Simulation summary

* amorphous InGaZnO4 (cooled at 3 K/ps), Ga atom (bonded to 5 O; 3.71 Å from the defect) at interstitial H (charge -1; as H on metal; nearest metals Zn at 1.6 Å, In at 1.8 Å, In at 3.4 Å, In at 3.4 Å and Zn at 3.4 Å): HSE06 on r2SCAN geometries (remark: such values missed their lab check; a learned potential made the glass; usually not the lowest form at this charge; includes a lasting rearrangement of the glass) ⁷¹Ga quadrupole coupling C_Q (eQV_zz/h) -17.4 MHz